Computed values

BiSn (space group Fmmm) was studied in r2SCAN+rVV10, where its n(Bi 6p) per atom summed over filled states equals 3.1 and its occupied Bi 6p band center relative to the Fermi level equals -2.78 eV.
La2PtAu (space group P21/m) was studied in r²SCAN, where its La–Pt nearest-neighbor distance equals 3.03 angstrom and its Pt–Au nearest-neighbor distance equals 3.13 angstrom.
Within r2SCAN+rVV10, Pt₅Ba₁₂P (space group C2/m) is found to have a N(EF) of 0.64 per eV per atom.
C₁₂H₁₁NO₂S (space group P-1) was studied in r2SCAN+rVV10, where its n(N 2p) per atom summed over filled states equals 3.5, its occupied N 2p band center relative to the valence band maximum equals -4.05 eV, its n(S 3p) per atom summed over filled states equals 3.8 and its occupied S 3p band center relative to the valence band maximum equals -3.73 eV.
MnRbBr₄ (space group C2/c) was studied in r2SCAN+U+rVV10, where its energy above the ground-state hull equals 75 meV per atom and its ρ_calc equals 4.28 g/cm^3.
Al₄Ru₅Zr (space group P4/mmm) was studied in r²SCAN, where its N(EF) equals 0.75 per eV per atom.
Pt2FeGa (space group I4/mmm) was studied in r²SCAN, where its V/N equals 14.2 A^3/atom.
MnTlLi₂Cl₆ (space group P-1) was studied in r2SCAN+U+rVV10 shifted to the HSE06 gap, where its calculated blueshift of the absorption onset from the bandgap equals 0.17 eV, its direct optical absorption onset E_onset at 10 μm⁻¹ equals 2.23 eV, its absorption coefficient at 589 nm from direct transitions equals 4.4 per μm and its ideal solar cell efficiency for a 0.5 μm thick absorber with direct absorption only equals 26.7 %.
Ni₄ZnMgO₈ (space group C2/m) was studied in r2SCAN+U, where its TMF equals 35 K, its Curie–Weiss temperature equals -20 K, its spin-wave bandwidth equals 17 meV and its largest spin-wave velocity equals 4.9 km/s.
SnMgCaO₄ (space group Imma) was studied in r²SCAN, where its V/N equals 13.1 A^3/atom.
Within r2SCAN+rVV10, Bi₃La₆Sb₂Te (space group C2/m) is found to have an occupied Te 5s band center relative to the Fermi level of -11.96 eV, a n(Te 5p) per atom summed over filled states of 4.5 and an occupied Te 5p band center relative to the Fermi level of -3.72 eV.
IrPd5 (space group P-6m2) was studied in r²SCAN, where its CIELAB lightness equals 85, its color coordinate a* equals 2, its CIELAB b* (+ yellow, − blue) equals 1 and its CIE 1976 a,b chroma equals 2.
HfPd5As (space group P4/mmm) was studied in r²SCAN, where its n(Hf 5d) per atom summed over filled states equals 2.7, its occupied Hf 5d band center relative to the Fermi level equals -3.74 eV, its n(Pd 4d) per atom summed over filled states equals 9.2, its occupied Pd 4d band center relative to the Fermi level equals -3.74 eV, its n(As 4s) per atom summed over filled states equals 1.6 and its occupied As 4s band center relative to the Fermi level equals -12.24 eV.
Within r²SCAN, Zn₂IrMg₃ (space group P2/m) is found to have an interband ε2 at 3 eV of 12 and an interband ε2 at 5 eV of 4.7.
InLaF₆ (space group Fm-3m) was studied in r²SCAN, where its In–F nearest-neighbor distance equals 2.08 angstrom and its La–F nearest-neighbor distance equals 2.33 angstrom.
Within r2SCAN+rVV10, C₁₀H₉Br₄N₃Pt (space group P2₁/m) is found to have an energy above the ground-state hull of 215 meV per atom, a cohesive energy of the solid of 4.73 eV atom⁻¹, a ρ_calc of 3.32 g/cm^3 and a ΔEf with SOC of -0.122 eV atom⁻¹.
Within r²SCAN, ZnNaF₄ (space group P2₁/c) is found to have a formation energy of -2.30 eV atom⁻¹.
Within r²SCAN, Pd₈Fe₂As (space group C2/m) is found to have a Drude plasma energy ħΩ_p of 3.61 eV, a root-mean-square Fermi velocity of 3.74 ×10⁵ m/s, an electrical resistivity times electron MFP of 16.9 ×10⁻¹⁶ Ω m², a ħω_p,min of 3.45 eV, a ħω_p (max) of 3.88 eV and a resistivity–mean free path product along the best axis of 15.3 ×10⁻¹⁶ Ω m².
IrAuS₂ (space group P6₃/mmc) was studied in r²SCAN, where its bulk elastic modulus equals 130 GPa.
Within r²SCAN, Ti₅PdS₁₀ (space group P-1) is found to have an elastic stiffness constant C24 of 6.6 GPa, an elastic stiffness constant C25 of -2.0 GPa, an elastic stiffness constant C26 of -3.4 GPa, an elastic stiffness constant C34 of 29.6 GPa, an elastic stiffness constant C35 of 6.7 GPa and an elastic stiffness constant C36 of -2.0 GPa.
Within r²SCAN, C15 Pt₂Yb is found to have a reflectivity (450 nm) of 49 %, a reflectivity (550 nm) of 53 %, a reflectivity (633 nm) of 54 % and a reflectivity (650 nm) of 55 %.
Within r²SCAN, Al₃OsU₂ (space group P6₃/mmc) is found to have a shear modulus G of 71.5 GPa, a tensile modulus of 177 GPa, a Poisson's ratio (μ) of 0.24, a ρ_calc of 11 g/cm^3, a bulk modulus −V(∂P/∂V) of 111 GPa and a universal anisotropy of 0.16. In experiments on Al3OsU2 (P63/mmc), the density is 11.65 g/cm³ (MgZn2 type (C14), X-ray density).
Ru₂NbY (space group P4/mmm) was studied in r²SCAN, where its V/N equals 17.6 A^3/atom.
Pu₂SrCs₃O₉ (space group Cm) was studied in r²SCAN, where its energy above the ground-state hull equals 49 meV per atom, its cohesive energy of the solid equals 4.88 eV atom⁻¹, its ρ_calc equals 6.93 g/cm^3 and its ΔEf with SOC equals -2.560 eV atom⁻¹.
CdPbRb₂Cl₆ (space group Fm-3m) was studied in HSE, where its calculated direct band gap equals 4.36 eV, its calculated Eg^SOC equals 3.21 eV and its calculated spin-orbit-corrected direct band-gap energy equals 4.08 eV.
Ir₂NbTi₃ (space group Cmmm) was studied in r²SCAN, where its optical dielectric constant (real part, 633 nm) equals -6.3 and its optical dielectric constant (imaginary part, 633 nm) equals 41.
Within r2SCAN + spin-orbit coupling, HgMg₂Se₃ (space group Cc) is found to have a magnitude of the valence-band spin splitting of 1 meV, a valence-band spin-splitting coefficient α of 0.08 eV Å and a magnitude of the conduction-band spin splitting of 0.00 meV.
Within r2SCAN+rVV10 shifted to the HSE06 gap, TmHo₂K₃Se₆ (space group C2/m) is found to have a long-wavelength index of refraction of 2.27, an electronic part of the relative permittivity (εel) of 5.17, an index of refraction at 589 nm of 2.41, a static electronic birefringence of 0.120, a Δn(589 nm) of 0.164 and an Abbe number (νd) of 12.
Ca₃P₄ (space group Fdd2) was studied in HSE, where its calculated E_gap equals 1.47 eV.
AgRh₂B (space group P-3m1) was studied in r²SCAN, where its CIELAB lightness equals 78, its color coordinate a* equals 2, its CIELAB b* (+ yellow, − blue) equals 9 and its CIE 1976 a,b chroma equals 9.
MnGeOS (space group P4/nmm) was studied in r²SCAN, where its volume dependence of the magnetic moment, ∂ln m/∂ln V equals 0.18 and its bulk modulus −V(∂P/∂V) equals 55.0 GPa.
Within r2SCAN+rVV10, Ba₆Sb₂AsS (space group P2₁/c) is found to have a net magnetization of 0.10 μB per atom.